Cs₂Pb₂IBr₅ [I4/mmm, #139] by PBE+D3(BJ) (remark: doubtful: it includes the strain energy of another functional's geometry) => energy of mixing from CsPbBr3 and CsPbI3 in the Pm-3m structure 3.372 meV/atom